Simulation summary

- Fe3Ge [Pm-3m]: LDA net spin moment 1.62 μ_B/atom; vs observed: saturation moment per atom = 1.65 μB (cubic)